Relaxed structures from a DFT study of atomic H adsorbed on Ir(211) precovered with 3.7 Si per nm²

They can include metastable forms and reference structures, such as a clean host or a free molecule. Learned potentials proposed many of the starting structures, and made any amorphous part.

A slab (Ir72Si4), relaxed in rev-vdW-DF2 with the first 36 atoms held:
76
Lattice="10.5678 0 0 -2.1136 10.3543 0 0 0 25" pbc="T T F"
Ir 9.511 0.863 6
Ir 7.397 2.589 6
Ir 5.284 4.314 6
Ir 3.17 6.04 6
Ir 1.057 7.766 6
Ir -1.057 9.492 6
Ir 3.523 0 6.788
Ir 1.409 1.726 6.788
Ir -0.705 3.451 6.788
Ir 7.75 5.177 6.788
Ir 5.636 6.903 6.788
Ir 3.523 8.629 6.788
Ir 5.988 0.863 7.575
Ir 3.875 2.589 7.575
Ir 1.761 4.314 7.575
Ir -0.352 6.04 7.575
Ir 8.102 7.766 7.575
Ir 5.988 9.492 7.575
Ir 0 0 8.363
Ir 8.454 1.726 8.363
Ir 6.341 3.451 8.363
Ir 4.227 5.177 8.363
Ir 2.114 6.903 8.363
Ir 0 8.629 8.363
Ir 2.466 0.863 9.151
Ir 0.352 2.589 9.151
Ir 8.806 4.314 9.151
Ir 6.693 6.04 9.151
Ir 4.579 7.766 9.151
Ir 2.466 9.492 9.151
Ir 7.045 0 9.938
Ir 4.932 1.726 9.938
Ir 2.818 3.451 9.938
Ir 0.705 5.177 9.938
Ir -1.409 6.903 9.938
Ir 7.045 8.629 9.938
Ir 9.499 0.847 10.701
Ir 7.381 2.571 10.664
Ir 5.274 4.302 10.703
Ir 3.156 6.021 10.664
Ir 1.043 7.751 10.701
Ir -1.072 9.473 10.672
Ir 1.386 1.707 11.483
Ir 9.847 3.424 11.484
Ir 7.729 5.166 11.499
Ir 5.63 6.88 11.499
Ir 3.499 8.607 11.484
Ir 1.395 10.328 11.483
Ir -0.361 6.036 12.242
Ir 5.986 9.482 12.242
Ir 5.988 0.861 12.271
Ir 3.875 2.589 12.251
Ir 1.76 4.313 12.271
Ir 8.106 7.771 12.289
Ir 8.439 1.76 13.076
Ir 6.384 3.444 13.086
Ir 4.211 5.218 13.086
Ir 2.15 6.894 13.076
Ir -0.02 8.666 13.086
Ir -2.073 10.342 13.086
Ir 2.497 0.901 13.82
Ir 8.85 4.33 13.813
Ir 4.586 7.812 13.813
Ir 0.319 2.544 13.919
Ir 2.429 9.45 13.919
Ir 6.619 5.949 14.037
Ir 4.917 1.69 14.54
Ir 2.786 3.43 14.54
Ir 0.709 5.139 14.538
Ir 4.893 10.351 14.538
Ir -1.36 6.878 14.605
Ir 7.011 8.672 14.605
Si 9.366 0.735 15.059
Si 5.115 4.107 15.051
Si 0.96 7.599 15.059
Si 7.408 6.916 16.109

A slab (Ir72Si4), relaxed in rev-vdW-DF2 with the first 36 atoms held:
76
Lattice="10.5678 0 0 -2.1136 10.3543 0 0 0 25" pbc="T T F"
Ir 9.511 0.863 6
Ir 7.397 2.589 6
Ir 5.284 4.314 6
Ir 3.17 6.04 6
Ir 1.057 7.766 6
Ir -1.057 9.492 6
Ir 3.523 0 6.788
Ir 1.409 1.726 6.788
Ir -0.705 3.451 6.788
Ir 7.75 5.177 6.788
Ir 5.636 6.903 6.788
Ir 3.523 8.629 6.788
Ir 5.988 0.863 7.575
Ir 3.875 2.589 7.575
Ir 1.761 4.314 7.575
Ir -0.352 6.04 7.575
Ir 8.102 7.766 7.575
Ir 5.988 9.492 7.575
Ir 0 0 8.363
Ir 8.454 1.726 8.363
Ir 6.341 3.451 8.363
Ir 4.227 5.177 8.363
Ir 2.114 6.903 8.363
Ir 0 8.629 8.363
Ir 2.466 0.863 9.151
Ir 0.352 2.589 9.151
Ir 8.806 4.314 9.151
Ir 6.693 6.04 9.151
Ir 4.579 7.766 9.151
Ir 2.466 9.492 9.151
Ir 7.045 0 9.938
Ir 4.932 1.726 9.938
Ir 2.818 3.451 9.938
Ir 0.705 5.177 9.938
Ir -1.409 6.903 9.938
Ir 7.045 8.629 9.938
Ir 9.492 0.84 10.647
Ir 3.152 6.017 10.647
Ir 7.397 2.572 10.677
Ir 5.267 4.31 10.677
Ir 1.056 7.749 10.677
Ir -1.073 9.487 10.678
Ir 1.396 1.699 11.484
Ir 9.84 3.434 11.485
Ir 7.729 5.151 11.51
Ir 5.623 6.877 11.485
Ir 3.499 8.611 11.485
Ir 1.388 10.328 11.51
Ir 5.971 0.858 12.266
Ir 3.874 2.571 12.267
Ir 1.77 4.325 12.274
Ir -0.37 6.035 12.267
Ir 8.101 7.748 12.267
Ir 5.998 9.503 12.274
Ir 10.556 0.04 13.059
Ir 8.495 1.721 13.059
Ir 6.349 3.462 13.066
Ir 4.215 5.216 13.059
Ir 2.155 6.899 13.059
Ir 0.009 8.639 13.067
Ir 0.367 2.606 13.801
Ir 4.594 7.784 13.802
Ir 2.433 0.855 13.939
Ir 8.805 4.28 13.939
Ir 6.659 6.032 13.939
Ir 2.465 9.457 13.938
Ir 2.789 3.441 14.545
Ir 0.7 5.147 14.545
Ir 7.016 8.618 14.545
Ir 4.927 10.324 14.545
Ir 4.95 1.748 14.59
Ir -1.391 6.925 14.59
Si 7.396 2.375 15.078
Si 5.074 4.27 15.078
Si 1.055 7.55 15.079
Si -1.266 9.446 15.078

A slab (Ir72Si4), relaxed in rev-vdW-DF2 with the first 36 atoms held:
76
Lattice="10.5678 0 0 -2.1136 10.3543 0 0 0 25" pbc="T T F"
Ir 9.511 0.863 6
Ir 7.397 2.589 6
Ir 5.284 4.314 6
Ir 3.17 6.04 6
Ir 1.057 7.766 6
Ir -1.057 9.492 6
Ir 3.523 0 6.788
Ir 1.409 1.726 6.788
Ir -0.705 3.451 6.788
Ir 7.75 5.177 6.788
Ir 5.636 6.903 6.788
Ir 3.523 8.629 6.788
Ir 5.988 0.863 7.575
Ir 3.875 2.589 7.575
Ir 1.761 4.314 7.575
Ir -0.352 6.04 7.575
Ir 8.102 7.766 7.575
Ir 5.988 9.492 7.575
Ir 0 0 8.363
Ir 8.454 1.726 8.363
Ir 6.341 3.451 8.363
Ir 4.227 5.177 8.363
Ir 2.114 6.903 8.363
Ir 0 8.629 8.363
Ir 2.466 0.863 9.151
Ir 0.352 2.589 9.151
Ir 8.806 4.314 9.151
Ir 6.693 6.04 9.151
Ir 4.579 7.766 9.151
Ir 2.466 9.492 9.151
Ir 7.045 0 9.938
Ir 4.932 1.726 9.938
Ir 2.818 3.451 9.938
Ir 0.705 5.177 9.938
Ir -1.409 6.903 9.938
Ir 7.045 8.629 9.938
Ir 9.512 0.838 10.67
Ir 7.387 2.575 10.66
Ir 5.259 4.311 10.67
Ir 3.148 6.028 10.659
Ir 1.049 7.756 10.7
Ir -1.064 9.468 10.659
Ir 1.388 1.707 11.487
Ir 9.844 3.425 11.505
Ir 7.728 5.153 11.505
Ir 5.622 6.879 11.487
Ir 3.502 8.61 11.489
Ir 1.395 10.33 11.489
Ir 5.979 0.851 12.279
Ir 3.88 2.592 12.26
Ir 1.753 4.32 12.273
Ir -0.364 6.025 12.257
Ir 8.109 7.758 12.273
Ir 5.991 9.498 12.26
Ir 8.468 1.731 13.029
Ir 6.343 3.466 13.029
Ir 4.197 5.225 13.051
Ir 2.148 6.908 13.104
Ir -0.002 8.664 13.104
Ir -2.061 10.335 13.051
Ir 2.505 0.9 13.817
Ir 4.608 7.811 13.817
Ir 0.33 2.521 13.941
Ir 6.632 6.005 13.941
Ir 2.456 9.479 13.892
Ir 8.784 4.286 13.957
Ir 2.785 3.439 14.54
Ir 0.672 5.122 14.542
Ir 9.112 6.861 14.542
Ir 7.04 8.594 14.54
Ir 7.092 0.042 14.597
Ir 4.963 1.78 14.597
Si 9.53 0.63 15.08
Si 7.34 2.518 15.089
Si 5.052 4.287 15.08
Si 0.876 7.545 15.062

A slab (Ir72Si4), relaxed in rev-vdW-DF2 with the first 36 atoms held:
76
Lattice="10.5678 0 0 -2.1136 10.3543 0 0 0 25" pbc="T T F"
Ir 9.511 0.863 6
Ir 7.397 2.589 6
Ir 5.284 4.314 6
Ir 3.17 6.04 6
Ir 1.057 7.766 6
Ir -1.057 9.492 6
Ir 3.523 0 6.788
Ir 1.409 1.726 6.788
Ir -0.705 3.451 6.788
Ir 7.75 5.177 6.788
Ir 5.636 6.903 6.788
Ir 3.523 8.629 6.788
Ir 5.988 0.863 7.575
Ir 3.875 2.589 7.575
Ir 1.761 4.314 7.575
Ir -0.352 6.04 7.575
Ir 8.102 7.766 7.575
Ir 5.988 9.492 7.575
Ir 0 0 8.363
Ir 8.454 1.726 8.363
Ir 6.341 3.451 8.363
Ir 4.227 5.177 8.363
Ir 2.114 6.903 8.363
Ir 0 8.629 8.363
Ir 2.466 0.863 9.151
Ir 0.352 2.589 9.151
Ir 8.806 4.314 9.151
Ir 6.693 6.04 9.151
Ir 4.579 7.766 9.151
Ir 2.466 9.492 9.151
Ir 7.045 0 9.938
Ir 4.932 1.726 9.938
Ir 2.818 3.451 9.938
Ir 0.705 5.177 9.938
Ir -1.409 6.903 9.938
Ir 7.045 8.629 9.938
Ir 9.501 0.85 10.665
Ir 7.386 2.571 10.703
Ir 5.269 4.293 10.662
Ir 3.162 6.03 10.702
Ir 1.039 7.747 10.662
Ir -1.071 9.476 10.703
Ir 1.404 1.704 11.489
Ir 9.843 3.442 11.489
Ir 7.732 5.147 11.483
Ir 5.615 6.887 11.483
Ir 3.511 8.604 11.483
Ir 1.383 10.331 11.483
Ir 5.989 0.864 12.254
Ir 3.86 2.585 12.277
Ir 1.762 4.315 12.259
Ir -0.353 6.025 12.277
Ir 8.103 7.767 12.254
Ir 5.99 9.493 12.266
Ir 10.554 0.034 13.092
Ir 8.49 1.719 13.092
Ir 6.322 3.491 13.081
Ir 4.26 5.171 13.074
Ir 2.101 6.934 13.074
Ir 0.042 8.618 13.081
Ir 0.331 2.562 13.837
Ir 6.723 6.085 13.819
Ir 2.504 9.53 13.819
Ir 2.455 0.804 13.892
Ir 8.751 4.292 13.891
Ir 4.544 7.722 13.93
Ir 4.913 1.708 14.546
Ir 9.145 6.881 14.546
Ir 7.016 8.612 14.538
Ir 4.921 10.322 14.538
Ir 2.88 3.433 14.617
Ir 0.674 5.234 14.617
Si 3.078 5.927 15.036
Si 7.242 2.406 15.06
Si -1.204 9.303 15.06
Si 0.923 3.287 15.99

A slab (HIr72Si4), relaxed in rev-vdW-DF2 with the first 36 atoms held:
77
Lattice="10.5678 0 0 -2.1136 10.3543 0 0 0 22.5" pbc="T T F"
Ir 9.511 0.863 6
Ir 7.397 2.589 6
Ir 5.284 4.314 6
Ir 3.17 6.04 6
Ir 1.057 7.766 6
Ir -1.057 9.492 6
Ir 3.523 0 6.788
Ir 1.409 1.726 6.788
Ir -0.705 3.451 6.788
Ir 7.75 5.177 6.788
Ir 5.636 6.903 6.788
Ir 3.523 8.629 6.788
Ir 5.988 0.863 7.575
Ir 3.875 2.589 7.575
Ir 1.761 4.314 7.575
Ir -0.352 6.04 7.575
Ir 8.102 7.766 7.575
Ir 5.988 9.492 7.575
Ir 0 0 8.363
Ir 8.454 1.726 8.363
Ir 6.341 3.451 8.363
Ir 4.227 5.177 8.363
Ir 2.114 6.903 8.363
Ir 0 8.629 8.363
Ir 2.466 0.863 9.151
Ir 0.352 2.589 9.151
Ir 8.806 4.314 9.151
Ir 6.693 6.04 9.151
Ir 4.579 7.766 9.151
Ir 2.466 9.492 9.151
Ir 7.045 0 9.938
Ir 4.932 1.726 9.938
Ir 2.818 3.451 9.938
Ir 0.705 5.177 9.938
Ir -1.409 6.903 9.938
Ir 7.045 8.629 9.938
Ir 9.516 0.837 10.67
Ir 7.384 2.573 10.657
Ir 5.258 4.314 10.67
Ir 3.143 6.034 10.667
Ir 1.047 7.754 10.709
Ir -1.057 9.463 10.667
Ir 1.387 1.708 11.488
Ir 9.844 3.424 11.508
Ir 7.727 5.153 11.508
Ir 5.623 6.878 11.488
Ir 3.503 8.606 11.483
Ir 1.391 10.331 11.483
Ir 5.988 0.862 12.271
Ir 3.875 2.593 12.259
Ir 1.753 4.326 12.266
Ir -0.364 6.025 12.252
Ir 8.115 7.76 12.266
Ir 5.993 9.492 12.259
Ir 8.469 1.724 13.016
Ir 6.336 3.466 13.016
Ir 4.185 5.226 13.05
Ir -2.058 10.322 13.05
Ir 2.144 6.926 13.167
Ir 0.017 8.664 13.167
Ir 2.507 0.894 13.816
Ir 4.602 7.812 13.816
Ir 2.496 9.529 13.826
Ir 0.32 2.497 13.962
Ir 8.764 4.262 13.966
Ir 6.61 5.99 13.962
Ir 2.777 3.436 14.536
Ir 0.635 5.076 14.525
Ir 9.073 6.814 14.525
Ir 7.038 8.585 14.536
Ir 7.103 0.051 14.596
Ir 4.97 1.793 14.596
Si 9.535 0.621 15.079
Si 7.334 2.51 15.083
Si 5.042 4.29 15.079
Si 0.78 7.427 15.128
H 1.248 8 16.428

A slab (HIr72Si4), relaxed in rev-vdW-DF2 with the first 36 atoms held:
77
Lattice="10.5678 0 0 -2.1136 10.3543 0 0 0 22.5" pbc="T T F"
Ir 9.511 0.863 6
Ir 7.397 2.589 6
Ir 5.284 4.314 6
Ir 3.17 6.04 6
Ir 1.057 7.766 6
Ir -1.057 9.492 6
Ir 3.523 0 6.788
Ir 1.409 1.726 6.788
Ir -0.705 3.451 6.788
Ir 7.75 5.177 6.788
Ir 5.636 6.903 6.788
Ir 3.523 8.629 6.788
Ir 5.988 0.863 7.575
Ir 3.875 2.589 7.575
Ir 1.761 4.314 7.575
Ir -0.352 6.04 7.575
Ir 8.102 7.766 7.575
Ir 5.988 9.492 7.575
Ir 0 0 8.363
Ir 8.454 1.726 8.363
Ir 6.341 3.451 8.363
Ir 4.227 5.177 8.363
Ir 2.114 6.903 8.363
Ir 0 8.629 8.363
Ir 2.466 0.863 9.151
Ir 0.352 2.589 9.151
Ir 8.806 4.314 9.151
Ir 6.693 6.04 9.151
Ir 4.579 7.766 9.151
Ir 2.466 9.492 9.151
Ir 7.045 0 9.938
Ir 4.932 1.726 9.938
Ir 2.818 3.451 9.938
Ir 0.705 5.177 9.938
Ir -1.409 6.903 9.938
Ir 7.045 8.629 9.938
Ir 9.514 0.838 10.67
Ir 7.388 2.577 10.664
Ir 5.259 4.312 10.67
Ir 3.149 6.028 10.656
Ir 1.052 7.76 10.7
Ir -1.064 9.468 10.656
Ir 1.392 1.706 11.491
Ir 9.843 3.426 11.505
Ir 7.729 5.152 11.505
Ir 5.621 6.882 11.491
Ir 3.498 8.618 11.498
Ir 1.403 10.328 11.498
Ir 5.976 0.848 12.276
Ir 3.882 2.587 12.258
Ir 1.755 4.322 12.274
Ir -0.364 6.026 12.257
Ir 8.11 7.761 12.274
Ir 5.985 9.499 12.259
Ir 8.466 1.729 13.032
Ir 6.342 3.464 13.032
Ir 4.201 5.224 13.049
Ir -2.062 10.339 13.05
Ir 2.153 6.906 13.083
Ir -0.005 8.668 13.083
Ir 2.503 0.904 13.821
Ir 4.612 7.811 13.822
Ir 0.333 2.526 13.938
Ir 6.635 6.008 13.938
Ir 8.785 4.288 13.959
Ir 2.425 9.441 14.126
Ir 2.787 3.447 14.541
Ir 0.677 5.124 14.547
Ir 9.113 6.865 14.547
Ir 7.047 8.597 14.542
Ir 7.104 0.042 14.601
Ir 4.962 1.792 14.601
Si 0.877 7.546 15.026
Si 9.538 0.63 15.084
Si 7.346 2.526 15.086
Si 5.051 4.294 15.084
H 2.564 9.621 15.708

A slab (HIr72Si4), relaxed in rev-vdW-DF2 with the first 36 atoms held:
77
Lattice="10.5678 0 0 -2.1136 10.3543 0 0 0 22.5" pbc="T T F"
Ir 9.511 0.863 6
Ir 7.397 2.589 6
Ir 5.284 4.314 6
Ir 3.17 6.04 6
Ir 1.057 7.766 6
Ir -1.057 9.492 6
Ir 3.523 0 6.788
Ir 1.409 1.726 6.788
Ir -0.705 3.451 6.788
Ir 7.75 5.177 6.788
Ir 5.636 6.903 6.788
Ir 3.523 8.629 6.788
Ir 5.988 0.863 7.575
Ir 3.875 2.589 7.575
Ir 1.761 4.314 7.575
Ir -0.352 6.04 7.575
Ir 8.102 7.766 7.575
Ir 5.988 9.492 7.575
Ir 0 0 8.363
Ir 8.454 1.726 8.363
Ir 6.341 3.451 8.363
Ir 4.227 5.177 8.363
Ir 2.114 6.903 8.363
Ir 0 8.629 8.363
Ir 2.466 0.863 9.151
Ir 0.352 2.589 9.151
Ir 8.806 4.314 9.151
Ir 6.693 6.04 9.151
Ir 4.579 7.766 9.151
Ir 2.466 9.492 9.151
Ir 7.045 0 9.938
Ir 4.932 1.726 9.938
Ir 2.818 3.451 9.938
Ir 0.705 5.177 9.938
Ir -1.409 6.903 9.938
Ir 7.045 8.629 9.938
Ir 9.511 0.837 10.67
Ir 7.388 2.575 10.657
Ir 5.261 4.31 10.668
Ir 3.15 6.028 10.659
Ir 1.048 7.758 10.698
Ir -1.066 9.468 10.655
Ir 1.39 1.707 11.489
Ir 9.845 3.427 11.506
Ir 7.73 5.153 11.507
Ir 5.621 6.877 11.49
Ir 3.5 8.609 11.492
Ir 1.395 10.333 11.49
Ir 5.978 0.85 12.278
Ir 3.874 2.598 12.263
Ir 1.752 4.318 12.282
Ir -0.357 6.022 12.259
Ir 8.109 7.759 12.271
Ir 5.99 9.497 12.26
Ir 8.469 1.731 13.029
Ir 6.345 3.464 13.029
Ir 4.2 5.227 13.049
Ir 2.149 6.909 13.096
Ir -0.006 8.665 13.095
Ir -2.06 10.337 13.053
Ir 2.502 0.897 13.816
Ir 4.609 7.813 13.82
Ir 0.326 2.519 13.925
Ir 6.633 6.006 13.944
Ir 2.451 9.474 13.902
Ir 8.784 4.285 13.953
Ir 9.114 6.865 14.538
Ir 7.041 8.594 14.539
Ir 7.088 0.043 14.596
Ir 4.963 1.777 14.592
Ir 2.808 3.435 14.581
Ir 0.665 5.145 14.583
Si 9.528 0.628 15.083
Si 7.342 2.515 15.093
Si 5.087 4.285 15.072
Si 0.88 7.585 15.053
H 2 4.627 15.645

A slab (HIr72Si4), relaxed in rev-vdW-DF2 with the first 36 atoms held:
77
Lattice="10.5678 0 0 -2.1136 10.3543 0 0 0 22.5" pbc="T T F"
Ir 9.511 0.863 6
Ir 7.397 2.589 6
Ir 5.284 4.314 6
Ir 3.17 6.04 6
Ir 1.057 7.766 6
Ir -1.057 9.492 6
Ir 3.523 0 6.788
Ir 1.409 1.726 6.788
Ir -0.705 3.451 6.788
Ir 7.75 5.177 6.788
Ir 5.636 6.903 6.788
Ir 3.523 8.629 6.788
Ir 5.988 0.863 7.575
Ir 3.875 2.589 7.575
Ir 1.761 4.314 7.575
Ir -0.352 6.04 7.575
Ir 8.102 7.766 7.575
Ir 5.988 9.492 7.575
Ir 0 0 8.363
Ir 8.454 1.726 8.363
Ir 6.341 3.451 8.363
Ir 4.227 5.177 8.363
Ir 2.114 6.903 8.363
Ir 0 8.629 8.363
Ir 2.466 0.863 9.151
Ir 0.352 2.589 9.151
Ir 8.806 4.314 9.151
Ir 6.693 6.04 9.151
Ir 4.579 7.766 9.151
Ir 2.466 9.492 9.151
Ir 7.045 0 9.938
Ir 4.932 1.726 9.938
Ir 2.818 3.451 9.938
Ir 0.705 5.177 9.938
Ir -1.409 6.903 9.938
Ir 7.045 8.629 9.938
Ir 9.511 0.84 10.668
Ir 7.386 2.576 10.657
Ir 5.259 4.309 10.67
Ir 3.15 6.026 10.655
Ir 1.051 7.756 10.698
Ir -1.065 9.469 10.659
Ir 1.387 1.705 11.49
Ir 9.844 3.427 11.507
Ir 7.729 5.154 11.506
Ir 5.622 6.881 11.489
Ir 3.504 8.611 11.49
Ir 1.394 10.328 11.493
Ir 5.978 0.85 12.277
Ir 3.88 2.591 12.26
Ir 1.753 4.319 12.271
Ir -0.368 6.031 12.259
Ir 8.107 7.757 12.283
Ir 5.998 9.493 12.264
Ir 8.466 1.732 13.029
Ir 6.343 3.466 13.029
Ir -2.059 10.338 13.049
Ir 4.199 5.226 13.053
Ir 2.15 6.904 13.094
Ir -0.001 8.664 13.096
Ir 2.506 0.902 13.82
Ir 4.607 7.808 13.817
Ir 0.331 2.523 13.945
Ir 6.63 6 13.924
Ir 2.452 9.473 13.902
Ir 8.783 4.287 13.951
Ir 2.785 3.44 14.539
Ir 0.676 5.125 14.538
Ir 7.088 0.041 14.592
Ir 4.965 1.777 14.595
Ir 9.136 6.858 14.584
Ir 7.032 8.616 14.582
Si 9.521 0.662 15.071
Si 7.337 2.52 15.093
Si 5.05 4.283 15.083
Si 0.913 7.555 15.053
H 8.357 8.06 15.651
